First-principles data

According to r²SCAN, Mg on Rh's site at the antiphase boundary on (110) in RhAl (space group Pm-3m) (with a shift of 1/2[1-11], after sliding sideways from the ideal structure) has a Bader charge of Mg (on the site nearest the fault plane) of 1.58 e, a distance from Mg to its nearest atom (on the site nearest the fault plane) of 2.662 Å, a Bader charge of Mg (far from the fault) of 1.58 e, a distance from Mg to its nearest atom (far from the fault) of 2.656 Å and a relaxation volume (far from the fault) of 5.6 Å³. At the r²SCAN level, Si substituting for Ni at the Σ3 (112)[1-10] symmetric tilt grain boundary in CsCl-type NiAl (most stable site, one solute atom per 0.80 nm²) shows a shortest Si-Ni distance from the solute of 2.24 Å, a shortest Si-Al distance from the solute of 2.49 Å and a Voronoi volume of the Si solute of 12.6 Å³. At the r2SCAN+rVV10//rev-vdW-DF2 level, SiH2(ads) on Mo(111) (remark: the same calculation in rev-vdW-DF2 missed its lab check) shows a formation energy (against SiH4(g) and H2(g)) of -2.55 eV. At the r2SCAN ΔSCF on r2SCAN+rVV10 geometries level, a Si atom (in Cl5Si2; bonded to 3 Cl and Si) of the adsorbed product of the step O-H* + Si2Cl6 → O-Si(SiCl3)Cl2* + HCl (SiCl3 = trichlorosilyl) on (-111)-oriented monoclinic HfO2 after surface hydroxylation (2.3 × 10¹⁴ terminal and 2.3 × 10¹⁴ bridging OH groups/cm²) (0.76 nm⁻² coverage) (remark: its lab check passed, but had no case like this; the product may have lower forms) shows a core-level Si 2p3/2 binding energy (from the vacuum level of the adsorbate-free surface, calibrated to one measured line) of 106.78 eV. At the r²SCAN level, the (Cu_{i}–B_{Si}) defect complex in alpha-quartz O2Si (charge +1, C1 symmetry, local vibrational mode: the 3rd highest of 3, in a phonon gap) (remark: its lab check passed, but had no case like this) shows a harmonic wavenumber of 939 cm-1 and a harmonic wavenumber (¹⁰B in place of ¹¹B at the defect's B) of 946 cm-1. According to rev-vdW-DF2, CH3C(CH2)2NH2* → CH3C(CH)(CH2)NH2* + H* on the Mo/N-terminated β-Mo2N(001) surface has a C-H distance in the transition state (breaking bond) of 1.80 Å, a magnitude of the transition state's imaginary frequency (rigid slab) of 698 cm-1, a net Bader charge on the adsorbate in the transition state of -1.00 e and a zero-point correction to the forward barrier of -0.11 eV. According to RPBE, Ge_{Ta} in Si2Ta (space group P6_222, No. 180) (remark: not checked against measurements) has a formation energy relative to that of Ge's most stable site (extreme Ta-rich limit, where a native defect costs no energy) of 5.90 eV, a formation energy relative to that of Ge's most stable site (extreme Si-rich limit, where a native defect costs no energy) of 0.27 eV and a formation energy relative to that of Ge's most stable site (chemical potentials midway between their two extremes) of 3.08 eV. According to rev-vdW-DF2//r2SCAN+rVV10, the reaction MoOF4 → MoF4* + O* at a full inhibitor layer of bis(dimethylamino)dimethylsilane (bound by SiMe2(NMe2)2 → SiC4H12N* + C2H6N*; 1.3 per nm²) on bare W(110) slab (cell footprint 1.48 nm²) (remark: not checked against measurements; from a constrained structure, not a true saddle; the top may be a constrained point on the way into the layer) has a transition-state energy (relative to the separated reactants) of -1.00 eV and a shift of the transition-state energy by the inhibitor (inhibited less uninhibited surface, each at its best site) of 2.59 eV. At the LDA level, Ba-substituted perovskite SrTiO3 (3 Ba on Sr sites per 4 formula units) (lowest arrangement found, (001) film at 0% biaxial strain, space group Pm, pseudocubic axes a ≤ b) (remark: not checked against measurements; for one orientation of the dopants; the cell is polar, so this may be a frozen ferroelectric's response; omits the quantum motion that keeps real SrTiO3 non-polar; includes local shifts around the defects) shows an ionic polarization from formal charges of 15.2 μC/cm². According to transition-state theory on r2SCAN+rVV10, bis(ethylcyclopentadienyl)ruthenium adsorbed on a full inhibitor layer of bis(dimethylamino)dimethylsilane (bound by SiMe2(NMe2)2 + H* → SiC4H12N* + C2H7N; 2.0 per nm²) on OH- and NH-terminated β-Si3N4(0001) (6.0 OH/nm², 6.0 NH/nm²) (cell footprint 1.50 nm²) (remark: not checked against measurements; the slab has a lower form; with estimated vibrations) has a log10 of the rate constant of molecular desorption in s⁻¹ (150 °C) of 12.6. At the ωB97M-V/SMD//B3LYP-D4 with no outer waters level, [Rh(OH)4(H2O)2]⁻(aq) (singlet state, octahedral geometry) shows an intrinsic atomic orbital charge on Rh of 1.33 e, a mean intrinsic atomic orbital charge per hydroxide ligand of -0.65 e, a mean intrinsic atomic orbital charge per water ligand of 0.14 e and an intrinsic atomic orbital charge on the most positive H of 0.428 e. At the r²SCAN level, cleavage through a sheet of Sc on Ru sites in the (0001) plane of Ru (space group P63/mmc) (3.95 Sc per nm² or 1 per 4 primitive cells of the plane, neutral cell, cut between atomic planes 2.13 Å apart) shows a traction (at a rigid opening of 2.2 Å) of 7.59 GPa. At the r²SCAN level, the (F_{i}–Va_{Ga}) defect complex in wurtzite GaN (space group P6_3mc, No. 186) (charge -2, atom: N with 1 F at 1.47 Å and 3 Ga at 1.95 to 1.96 Å, 1.5 Å from the defect) shows a Bader charge of N (ground state) of -0.83 e and a change in the Bader charge of N (from the perfect crystal) of 0.78 e. According to r²SCAN, polar orthorhombic (Pca21) Hf0.5Zr0.5O2 with Ga on 12.5% of the cation sites and compensating vacancies on 3.12% of the O sites ((001) growth plane, 0% biaxial strain, disorder represented by a single quasi-random Hf14Zr14Ga4O62 supercell) (remark: not checked against measurements; the polar phase is strongly distorted) has a lattice constant a of 5.272 Å, a lattice constant b of 5.027 Å and a lattice constant c of 5.075 Å. At the rev-vdW-DF2 level, CCH2CHC* dissociation to CCHCHC* + H* at the (211) surface of rhodium (remark: not checked against measurements) shows a reaction energy (each species adsorbed separately) of -0.33 eV. According to r²SCAN, an additional Al atom in organosilicate glass (SiCOH) with a 25% fraction of CH2 bridging groups (q = +2, average of the lowest-energy sites of the cells) (remark: the glass is a bond-switching model) has a Bader charge of Al of 1.85 e and a net spin moment of 1 μB. According to r²SCAN, a Zn atom (bonded to 4 O; 2.36 Å from the defect) at interstitial H (charge +1; as a hydroxyl; nearest metals Zn at 2.4 Å, Zn at 2.5 Å, In at 2.6 Å, Ga at 2.9 Å and In at 3.0 Å) in amorphous InGaZnO4 generated with a cooling rate of 3 K/ps (remark: such values missed their lab check; a learned potential made the glass; includes a lasting rearrangement of the glass) has a quadrupole coupling C_Q of ⁶⁷Zn of 24.8 MHz and a field-gradient asymmetry η of 0.65. At the r²SCAN level, the Ga vacancy at the Ga-core 30° Shockley partial in AsGa (space group F-43m, No. 216) (Burgers vector 1/6⟨112⟩, line along ⟨110⟩, glide plane (111), core structure: glide set, with its core atoms paired along the line, one defect per 16.0 Å of line) (remark: not checked against measurements; includes the potential of a charged line, which depends on the cell) shows a transition level above the bulk valence band (+1/-1, at the core) of 0.40 eV. At the LAK on r2SCAN+rVV10 geometries level, 2H-MoSe2 (P63/mmc) with Re on 12.5% of the Mo sites (2.0×10²¹ cm⁻³) (bulk layered crystal, periodic array of neutral dopants, at the undoped r2SCAN+rVV10 lattice, no spin-orbit coupling) (remark: not checked against measurements) shows a Fermi level above the conduction band edge (undoped host with as many electrons in rigid bands) of 0.223 eV and a density of states at the Fermi level (undoped host with as many electrons in rigid bands) of 2e+22 per eV per cm³. At the rev-vdW-DF2 level, NH* → H* + N* on the Si-terminated IrSi(011) surface (b < a < c setting) (remark: this method missed its lab check) shows an activation barrier from the adsorbed reactant of 1.49 eV. At the r²SCAN level, vacancy-trapped sulfur in Ir (space group Fm-3m, No. 225) (S adjacent to 8 Ir) (remark: not checked against measurements; the small cell strains the interstitial, raising its energy) shows a binding energy of interstitial S to the vacancy (positive if they attract, without zero-point energy) of 4.19 eV and a binding energy of interstitial S to the vacancy (positive if they attract, with zero-point energy) of 4.23 eV. According to r2SCAN+rVV10 with HSE06 band edges, interstitial C in 1T-HfS2 (space group P-3m1) (in the growth that favours it most, with chemical potentials relative to the elements of 0 eV for C) (remark: a lower state may be missing; not checked against measurements) has a formation energy with Fermi level at valence band top (charge -2) of 5.95 eV and a formation energy with Fermi level in mid gap of 3.91 eV. According to LDA on r2SCAN+rVV10 geometries, ferroelectric t-KNbO3(001) (P4mm) between (001)-oriented platinum plates with no voltage across them (17 cation planes thick, ending in KO, fcc Pt strained to fit the film, abrupt single-domain model) (remark: the same calculation in HSE06 missed its lab check; a band edge may be pinned at the Fermi level) has an electron barrier (interface that the polarization points away from) of 0.97 eV, an electron barrier (interface that the polarization points toward) of 0.21 eV, a hole barrier (interface that the polarization points away from) of 0.55 eV and a hole barrier (interface that the polarization points toward) of 1.31 eV. At the LAK on r2SCAN geometries level, an O atom (neighbours Ga at 1.82 Å (which has 4 O), Zn at 1.90 Å (4 O), Ga at 1.92 Å (3 O); 3.29 Å from the defect) at an O vacancy holding one H (charge -1; as H on metal; the missing O was bonded to 1 In and 2 Ga; nearest metals Ga at 1.7 Å, In at 1.8 Å, Ga at 2.3 Å, Ga at 3.2 Å and Ga at 3.3 Å) in amorphous multicomponent oxide with In, Ga and Zn cations in a mole ratio of 1:4:1 (remark: such values missed their lab check; a learned potential made the glass; metals trap two of the electrons, and in HSE06 such forms are almost never as stable as charge +1) shows a quadrupole coupling C_Q of ¹⁷O of 4.32 MHz and a field-gradient asymmetry η of 0.17.